DFT results

intermetallic Ba8PdAu2 (space group C2/m, No. 12)
functional: r2SCAN
Bader partial charge averaged over Ba sites: 0.72 e
Bader partial charge averaged over Pd sites: -1.90 e
Bader partial charge averaged over Au sites: -1.92 e

PbGa2Cl6 (lead gallium chloride) (space group C2/c, No. 15)
functional: r²SCAN+rVV10
Bader partial charge averaged over Pb sites: 1.28 e
Bader partial charge averaged over Ga sites: 1.13 e
Bader partial charge averaged over Cl sites: -0.59 e

intermetallic ZrZnAl (space group Imma, No. 74)
functional: r2SCAN
Bader partial charge averaged over Zr sites: 1.06 e
Bader partial charge averaged over Zn sites: -1.06 e
Bader partial charge averaged over Al sites: 0.00 e

Ca3LaB24 (calcium lanthanum boride) (space group Cmmm, No. 65)
functional: r2SCAN
Bader partial charge averaged over Ca sites: 1.55 e
Bader partial charge averaged over La sites: 1.86 e
Bader partial charge averaged over B sites: -0.27 e

ScHf2Ni4Ge4 (space group Immm)
functional: r2SCAN
Bader partial charge averaged over Sc sites: 1.54 e
Bader partial charge averaged over Hf sites: 1.67 e
Bader partial charge averaged over Ni sites: -0.44 e
Bader partial charge averaged over Ge sites: -0.78 e

Sr8P5H (space group I-4)
functional: r²SCAN+rVV10
Bader partial charge averaged over Sr sites: 1.38 e
Bader partial charge averaged over P sites: -2.05 e
Bader partial charge averaged over H sites: -0.82 e

Zr3Fe2Zn3 (space group P-62m)
functional: r2SCAN
Bader partial charge averaged over Zr sites: 1.34 e
Bader partial charge averaged over Fe sites: -1.07 e
Bader partial charge averaged over Zn sites: -0.63 e

IrPt3Si4 (space group Pm)
functional: r2SCAN
Bader partial charge averaged over Ir sites: -1.35 e
Bader partial charge averaged over Pt sites: -1.17 e
Bader partial charge averaged over Si sites: 1.22 e

intermetallic Zr5Ru6In (space group Immm, No. 71)
functional: r2SCAN
Bader partial charge averaged over Zr sites: 1.58 e
Bader partial charge averaged over Ru sites: -1.37 e
Bader partial charge averaged over In sites: 0.28 e

V5Sb4 (space group I4/m)
functional: r2SCAN
Bader partial charge averaged over V sites: 0.73 e
Bader partial charge averaged over Sb sites: -0.92 e

SrPdO3 (strontium palladium oxide) (space group P63mc, No. 186)
functional: r2SCAN
Bader partial charge averaged over Sr sites: 1.68 e
Bader partial charge averaged over Pd sites: 1.37 e
Bader partial charge averaged over O sites: -1.02 e

K3Bi3SnS8 (potassium bismuth tin sulfide) (space group R-3m, No. 166)
functional: r²SCAN+rVV10
Bader partial charge averaged over K sites: 0.81 e
Bader partial charge averaged over Bi sites: 1.38 e
Bader partial charge averaged over Sn sites: 1.70 e
Bader partial charge averaged over S sites: -1.04 e

Ba4Al3Ge5 (barium aluminum germanide) (space group P-6m2, No. 187)
functional: r2SCAN
Bader partial charge averaged over Ba sites: 1.17 e
Bader partial charge averaged over Al sites: 1.04 e
Bader partial charge averaged over Ge sites: -1.56 e

intermetallic BaAg2In5 (space group Immm, No. 71)
functional: r2SCAN
Bader partial charge averaged over Ba sites: 1.28 e
Bader partial charge averaged over Ag sites: -0.59 e
Bader partial charge averaged over In sites: -0.02 e

YMnC2 (yttrium manganese carbide) (space group Amm2, No. 38)
functional: r2SCAN
Bader partial charge averaged over Y sites: 1.82 e
Bader partial charge averaged over Mn sites: 0.56 e
Bader partial charge averaged over C sites: -1.19 e

RbMnZrS3 (rubidium manganese zirconium sulfide) (space group Cmcm, No. 63)
functional: r2SCAN
Bader partial charge averaged over Rb sites: 0.83 e
Bader partial charge averaged over Mn sites: 1.02 e
Bader partial charge averaged over Zr sites: 1.99 e
Bader partial charge averaged over S sites: -1.28 e

intermetallic La3CoPt (space group P21/c, No. 14)
functional: r2SCAN
Bader partial charge averaged over La sites: 1.05 e
Bader partial charge averaged over Co sites: -1.14 e
Bader partial charge averaged over Pt sites: -2.01 e

Au3Sn3Sb (gold tin antimonide) (space group P21/m, No. 11)
functional: r2SCAN
Bader partial charge averaged over Au sites: -0.75 e
Bader partial charge averaged over Sn sites: 0.68 e
Bader partial charge averaged over Sb sites: 0.20 e

Mg4Pt2GeSi (space group P-6m2, No. 187)
functional: r2SCAN
Bader partial charge averaged over Mg sites: 1.57 e
Bader partial charge averaged over Pt sites: -2.94 e
Bader partial charge averaged over Ge sites: -0.31 e
Bader partial charge averaged over Si sites: -0.11 e

V7P4 (vanadium phosphide) (space group C2/m, No. 12)
functional: r2SCAN
Bader partial charge averaged over V sites: 0.92 e
Bader partial charge averaged over P sites: -1.61 e

intermetallic MgZn (space group Pmma, No. 51)
functional: r2SCAN
Bader partial charge averaged over Mg sites: 1.52 e
Bader partial charge averaged over Zn sites: -1.52 e

NaLaCd2O4 (sodium lanthanum cadmium oxide) (space group I4/mmm, No. 139)
functional: r2SCAN
Bader partial charge averaged over Na sites: 0.86 e
Bader partial charge averaged over La sites: 2.06 e
Bader partial charge averaged over Cd sites: 1.20 e
Bader partial charge averaged over O sites: -1.33 e

D019 MoCo3
functional: r2SCAN
Bader partial charge averaged over Mo sites: 0.65 e
Bader partial charge averaged over Co sites: -0.22 e

LiLa2Te4 (lithium lanthanum telluride) (space group P21/m, No. 11)
functional: r²SCAN+rVV10
Bader partial charge averaged over Li sites: 0.86 e
Bader partial charge averaged over La sites: 1.73 e
Bader partial charge averaged over Te sites: -1.08 e

intermetallic BaSr3Ga (space group Pm-3m, No. 221)
functional: r2SCAN
Bader partial charge averaged over Ba sites: 0.23 e
Bader partial charge averaged over Sr sites: 1.05 e
Bader partial charge averaged over Ga sites: -3.38 e

zirconium nitride fluoride (space group R-3m, No. 166)
functional: r2SCAN
Bader partial charge averaged over Zr sites: 2.51 e
Bader partial charge averaged over N sites: -1.67 e
Bader partial charge averaged over F sites: -0.83 e

intermetallic Y3Ni8Al (space group R3m, No. 160)
functional: r2SCAN
Bader partial charge averaged over Y sites: 1.52 e
Bader partial charge averaged over Ni sites: -0.66 e
Bader partial charge averaged over Al sites: 0.71 e

Rb2HgGa2Cl6 (space group P-1)
functional: r²SCAN+rVV10
Bader partial charge averaged over Rb sites: 0.88 e
Bader partial charge averaged over Hg sites: 0.02 e
Bader partial charge averaged over Ga sites: 1.13 e
Bader partial charge averaged over Cl sites: -0.67 e

Cs3KTh2S6 (cesium potassium thorium sulfide) (space group C2/m, No. 12)
functional: r²SCAN+rVV10
Bader partial charge averaged over Cs sites: 0.79 e
Bader partial charge averaged over K sites: 0.80 e
Bader partial charge averaged over Th sites: 2.36 e
Bader partial charge averaged over S sites: -1.32 e

KFePdO4 (potassium iron palladium oxide) (space group P2/m, No. 10)
functional: r²SCAN+U
Bader partial charge averaged over K sites: 0.87 e
Bader partial charge averaged over Fe sites: 1.91 e
Bader partial charge averaged over Pd sites: 1.44 e
Bader partial charge averaged over O sites: -1.05 e

Sb5(PO4)6 (space group P1, No. 1)
functional: r2SCAN
Bader partial charge averaged over Sb sites: 2.46 e
Bader partial charge averaged over P sites: 3.89 e
Bader partial charge averaged over O sites: -1.49 e

Cs2Ca2US6 (cesium calcium uranium sulfide) (space group C2/m, No. 12)
functional: r²SCAN+rVV10
Bader partial charge averaged over Cs sites: 0.82 e
Bader partial charge averaged over Ca sites: 1.51 e
Bader partial charge averaged over U sites: 2.21 e
Bader partial charge averaged over S sites: -1.15 e